DFT results

r2SCAN+rVV10 gives a C atom (in C9H17N2Zr; bonded to 3 H and N; one of 4 alike) of reacted ZrCp(NMe2)3 (split into C9H17N2Zr (on O and Zn) and C2H6N (on Ga)) on bare amorphous InGaZnO4 (coverage 0.86 per nm²) (remark: one small patch, and a learned potential made the glass; other products may be lower) a shortest C-H bond distance of 1.09 Å, a longest C–H bond length of 1.10 Å, a carbon–nitrogen bond length of 1.48 Å and a height along the surface normal, measured from the adsorbate-free slab's topmost heavy atom of 0.8 Å.